Calculated properties

* monoclinic P21/c Hf<sub>0.5</sub>Zr<sub>0.5</sub>O<sub>2</sub> doped with 3.12% C on the cation sites, stress-free, Zr<sub>16</sub>Hf<sub>15</sub>CO<sub>64</sub> SQS supercell, one configuration: r²SCAN+rVV10 mean Born effective charge of C 2.65 e, mean Born effective charge of Hf 5.13 e, mean Born effective charge of Zr 5.25 e, mean Born effective charge of O -2.56 e
* hexagonal wurtzite AlN with a cation-site Ti fraction of 2.08% and an anion-site C fraction of 2.08%, stress-free, Al<sub>47</sub>TiCN<sub>47</sub> SQS supercell, one configuration: r²SCAN+rVV10 mean Born effective charge of C (perpendicular to c) -2.15 e, mean Born effective charge of C (along c) -3.76 e
* C-substituted ZrO<sub>2</sub> with the tetragonal P42/nmc structure and an C cation fraction of 3.12%, stress-free, Zr<sub>31</sub>CO<sub>64</sub> SQS supercell, one configuration: r²SCAN+rVV10 (remark: the cell is held, and may deform if free) mean Born effective charge of C 2.66 e, mean Born effective charge of Zr 5.43 e, mean Born effective charge of O -2.67 e
* C-substituted Hf<sub>0.5</sub>Zr<sub>0.5</sub>O<sub>2</sub> with the tetragonal P42/nmc structure and an C cation fraction of 6.25%, stress-free, Hf<sub>15</sub>Zr<sub>15</sub>C<sub>2</sub>O<sub>64</sub> SQS supercell, one configuration: r²SCAN+rVV10 (remark: the tetragonal cell is distorted, and is tetragonal only on average) mean Born effective charge of C 2.62 e, mean Born effective charge of Hf 5.21 e, mean Born effective charge of Zr 5.33 e, mean Born effective charge of O -2.55 e